compound & symmetry & case & functional & remark & result \\
\hline
Ge2Pb9C5 & R3m & - & r²SCAN & - & near-Fermi-level density of states (DOS, window half-width ≈ 0.4 eV) 0.401 states/eV per atom \\
Mn$_6$LuSe$_8$ & Fm$\bar{3}$m & ε_[111] = +2%, uniaxial & PBEsol & not the ground state & near-Fermi-level density of states (DOS, window half-width ≈ 0.4 eV) 0.893 states/eV per atom; spin polarization near the Fermi level -63.71 %; maximum atom-resolved spin moment 3.928 μ_B; strain-induced change in total energy 0.701 meV per atom; tension-positive uniaxial stress 0.457 GPa \\
CdZn$_4$Hf$_6$Si & Cmmm & - & HSE06 & - & near-Fermi-level density of states (DOS, window half-width ≈ 0.4 eV) 0.600 states/eV per atom \\
Ti4Nb4Mo4CoCu3 & P-43m & - & r²SCAN & - & near-Fermi-level density of states (DOS, window half-width ≈ 0.4 eV) 0.788 states/eV per atom; spin polarization near the Fermi level 6.01 %; maximum atom-resolved spin moment 1.478 μ_B \\
CrRhNi2 & I-4m2 & - & r²SCAN & - & near-Fermi-level density of states (DOS, window half-width ≈ 0.4 eV) 1.103 states/eV per atom; maximum atom-resolved spin moment 2.539 μ_B \\
Ge5S6 & R-3m & - & LDA & - & near-Fermi-level density of states (DOS, window half-width ≈ 0.4 eV) 0.383 states/eV per atom \\
BaLa5Se8 & I-4 & on the lattice of BaLa5S8 & r²SCAN & - & near-Fermi-level density of states (DOS, window half-width ≈ 0.4 eV) 0.523 states/eV per atom; polycrystalline shear modulus in the Voigt-Reuss-Hill approximation 46.64 GPa; E$_{Hill}$ 121.3 GPa; single-crystal elastic constant C11 179.1 GPa; single-crystal elastic constant C12 60.26 GPa; single-crystal elastic constant C13 60.97 GPa \\
Ti2SnPtS8 & P2/m & +0.5% biaxial strain in the (001) plane & GFN1-xTB (tight binding) & doubtful: it relaxed to a cell whose proportions differ from the given one's by over 8% & near-Fermi-level density of states (DOS, window half-width ≈ 0.4 eV) 0.592 states/eV per atom; strain-induced change in total energy 0.409 meV per atom; average in-plane stress (tensile positive) 0.606 GPa \\
ZnSc$_6$S$_2$ & P$\bar{6}$2c & - & PBEsol & - & near-Fermi-level density of states (DOS, window half-width ≈ 0.4 eV) 1.111 states/eV per atom; energy measured from that of the P$\bar{6}$2m ordering with an unlike-pair fraction of 0% -45.86 meV per atom \\
Hf3TiSe8 & R-3m & on the lattice of Hf3TiS8 & r2SCAN+D3(BJ) & - & near-Fermi-level density of states (DOS, window half-width ≈ 0.4 eV) 0.140 states/eV per atom; polycrystalline shear modulus in the Voigt-Reuss-Hill approximation 28.52 GPa; E$_{Hill}$ 75.35 GPa; single-crystal elastic constant C11 153.5 GPa; single-crystal elastic constant C12 44.64 GPa; single-crystal elastic constant C13 36.52 GPa \\
GaAlNAs & Pmm2 & - & HSE06 & - & near-Fermi-level density of states (DOS, window half-width ≈ 0.4 eV) 0.062 states/eV per atom \\
MnMoAs & P4/nmm & - & AM05 & - & near-Fermi-level density of states (DOS, window half-width ≈ 0.4 eV) 0.537 states/eV per atom \\
Fe13Ge3 & Pm-3m & -1.5% uniaxial strain along [111] & HSE12s & - & near-Fermi-level density of states (DOS, window half-width ≈ 0.4 eV) 0.275 states/eV per atom; spin polarization near the Fermi level -24.02 %; maximum atom-resolved spin moment 3.231 μ_B \\
Ag$_2$ScO$_4$ & I4$_1$/a & fixed ScCu$_2$O$_4$ cell & r²SCAN & doubtful: a missing or small moment may come from starting with too little spin, or none & near-Fermi-level density of states (DOS, window half-width ≈ 0.4 eV) 0.450 states/eV per atom \\
Co$_6$TiGe$_6$ & P6/mmm & -2.25% strain along the [0001] axis, no transverse cell relaxation & optB88-vdW & - & near-Fermi-level density of states (DOS, window half-width ≈ 0.4 eV) 0.712 states/eV per atom \\
FeRbI$_3$ & P6$_3$/mmc & spiral magnetic structure, 90° turn angle & LDA & - & near-Fermi-level density of states (DOS, window half-width ≈ 0.4 eV) 0.743 states/eV per atom; maximum atom-resolved spin moment 3.283 μ_B; relative energy ΔE (FM start = 0) 6.878 meV per Fe atom \\